Calculated properties

- ZnInGaO4 (indium gallium zinc oxide) in No. 160, Fe interstitial (Fe_i), RTA at 300 K, ordered configuration, 1×10²⁰ cm⁻³ defects in the +3 charge state with 5 unpaired electrons each, without scattering by free carriers: r²SCAN + T-matrix and Boltzmann transport (remark: this method missed its lab check on dopants that give free carriers; the defect's scattering is probably a little low; leaves out scattering by the defect's spin or reorientation; the real, disordered material conducts heat much less well) phonon mean free path Λ corresponding to a normalized cumulative thermal conductivity of 50% 310 nm